{"compound": "Ti2FeIrCo2Al2", "space_group": "#115", "method": "DFT (r2SCAN)", "remark": "doubtful", "average volume per atom [A^3/atom]": 13}